First-principles data

1. Rb2GeClIBr2 (space group Immm): r2SCAN meta-GGA mean shortest distance from I to any other atom 2.877 Å